* Ba-Ag-In compound BaAgIn6 (#123), (102) surface: DFT-r2SCAN surface formation energy 0.60 J/m2
* TlSn2Se3 (thallium tin selenide) (#71), (011) surface: r²SCAN+rVV10 surface formation energy 0.31 J/m2
* Ti-V-Mn compound Ti4V3Mn5 (#38), (102) surface: DFT-r2SCAN surface formation energy 2.46 J/m2
* Fe5Al2Si (iron aluminum silicide) (#139), (116) surface: DFT-r2SCAN surface formation energy 2.00 J/m2